Computed values

mBEEF predicts that CoNiS₂ in No. 115 (uniaxial strain ∥ [100]: +1.5%, transverse dimensions constant) has a density of electronic states g(E) within roughly 0.4 eV on either side of the Fermi level of 0.690 states/eV per atom, a DOS spin polarization near EF of 7.76 % and a maximum local spin moment of 1.972 μ_B. r2SCAN+SOC gives WVCN in No. 156 (+0.8% uniaxial strain parallel to [112̄0]) a density of electronic states g(E) within roughly 0.2 eV on either side of the Fermi level of 0.181 states/eV per atom, an average electron speed at the Fermi level of 2.677 10⁵ m/s, an E(ε) − E(0) of 1.139 meV/atom and a σ (uniaxial, tension positive) of 4.716 GPa. PET-OMAD-S (machine-learned potential) predicts that Sr2CuGe in Amm2 has a V/N of 27.7 Å³/atom. TM gives Bi₂O₂Te in No. 139 (+0.8% isotropic strain within the (001) plane) a computed Eg of 0.00 eV. r2SCAN gives VW₃C₂N₂ in No. 166 a formation energy from the elements of -0.10 eV/atom. r2SCAN predicts that Ga₂AgNaTe₄ in No. 82 (remark: doubtful: the cell and its end members may not have kept one structure) has an E_mix (ref. AgGaTe₂ and NaGaTe₂, both I4̄2d) of 22.59 meV/atom. PET-OMat-S (machine-learned potential) gives GaCoRuZr in No. 216 a shear modulus (VRH average) of 79.54 GPa, a VRH-averaged elastic modulus E of 207.8 GPa, a single-crystal elastic constant C11 of 278.8 GPa, a single-crystal elastic constant C12 of 129.0 GPa, a single-crystal elastic constant C44 of 82.80 GPa and a Poisson's ratio (Hill) of 0.306. r2SCAN predicts that SnSi3 in R3m (+1.6% biaxial strain in the (0001) plane) has a lattice strain Δd/d0 of the (0001) planes of -0.639 %. r2SCAN gives Zn₃HgCd₂S₆ in No. 156 a lowest zone-centre optic mode frequency (negative when imaginary) of 22.78 cm^-1, an average lattice thermal conductivity at 300 K of 2.682 W m-1 K-1, a phonon thermal conductivity κph in the plane normal to c at 300 K of 3.429 W m-1 K-1 and a Tr(κL)/3 at 300 K with zero isotopic mass variance of 2.747 W m-1 K-1. PET-OMat-S (machine-learned potential) predicts that Mo₆NbTi in No. 123 has a V/N of 16.0 Å³/atom. HSE06 gives Ru₃W₄ in No. 160 a V/N of 15.1 Å³/atom. r2SCAN predicts that Ga₂BaS₂Te₂ in No. 66 has an average electronic part of the relative permittivity of 5.823 and an isotropically averaged refractive index n(λ → ∞) of 2.413. r2SCAN gives MgCd2S3 in P3m1 (-2% biaxial strain in the (0001) plane) an E(ε) − E(0) of 5.855 meV/atom and a direction-averaged in-plane stress σip (positive for tension) of -1.944 GPa. SCAN+rVV10 gives Ti4In in Immm a density of electronic states g(E) within roughly 0.4 eV on either side of the Fermi level of 1.121 states/eV per atom. r2SCAN gives RbCsAs₂F₈ in No. 5 a formation energy from the elements of -2.57 eV/atom. PBEsol gives GaZnZr₄ in No. 97 a V/N of 19.5 Å³/atom. r2SCAN+SOC gives Rh₄Ti₂SiGe in No. 65 a density of electronic states g(E) within roughly 0.4 eV on either side of the Fermi level of 0.463 states/eV per atom. r2SCAN predicts that InBiS₃ in No. 11 (-0.8% isotropic strain within the (010) plane) has a lattice parameter a of 6.553 Å, a lattice parameter b of 3.914 Å, a density of 5.464 g/cm³, an average nearest-neighbor distance ⟨dNN⟩ of 2.640 Å, a shortest In–X distance (X in the first shell) of 2.615 Å and a longest In bond length in the first coordination shell of 2.707 Å. vdW-DF-C09 gives Hf3N in P6322 a formation energy from the elements of -1.18 eV/atom. HSE06 gives Ga₅AgS₄Se₄ in No. 111 a largest normal-mode wavenumber at the simulation cell's Brillouin-zone center of 366.2 cm^-1. PBEsol gives AuPt₂Mg₃ in No. 123 a single-crystal elastic constant C33 of 140.7 GPa, a single-crystal elastic constant C44 of 76.41 GPa, a Poisson's ratio (Hill) of 0.310, an isotropic aggregate VP of 4.054 km/s, a vt (polycrystal) of 2.127 km/s and a Debye temperature ΘD from the average sound velocity of 281.3 K. GFN1-xTB (tight binding) gives AlGa₄PAs₄ in No. 160 a V/N of 23.3 Å³/atom. r2SCAN+SOC gives MgAgLiSiSe₃Te in No. 1 a formation energy from the elements of -0.77 eV/atom. r2SCAN+SOC gives NbPt2Ge3 in Pm a density of electronic states g(E) within roughly 0.2 eV on either side of the Fermi level of 0.396 states/eV per atom. SCAN0 predicts that TiZrGe₂O₈ in No. 71 (P = 5 GPa) has a computed Eg of 4.33 eV. r2SCAN predicts that Al₄MgSr in No. 191 (+1% uniaxial strain parallel to [112̄0]) has a length of lattice vector c of 7.307 Å and a longest Sr bond length in the first coordination shell of 3.654 Å. r2SCAN gives NiNb₅ in No. 65 (+2% isotropic strain within the (001) plane) a density of electronic states g(E) within roughly 0.2 eV on either side of the Fermi level of 1.001 states/eV per atom, an E(ε) − E(0) of 10.91 meV/atom and a direction-averaged in-plane stress σip (positive for tension) of 4.937 GPa. WC predicts that Ni₂SrAs₂ in No. 164 has a density of electronic states g(E) within roughly 0.2 eV on either side of the Fermi level of 0.618 states/eV per atom. PBEsol gives Al₂Au₂MgBa in No. 164 an electron-phonon resistivity at 300 K of 16.7 uOhm cm. r2SCAN-L predicts that Al₅Hf in No. 65 has a density of electronic states g(E) within roughly 0.2 eV on either side of the Fermi level of 0.540 states/eV per atom. HSE06 predicts that PdAg₂Mg₆ in No. 164 has a density of electronic states g(E) within roughly 0.2 eV on either side of the Fermi level of 0.264 states/eV per atom. PBEsol gives Nb₂TaHfC₂ in No. 156 (fixed TiTaNb₂C₂ cell) a ρλ figure of merit for c-axis transport of 17.69 10⁻¹⁶ Ω m².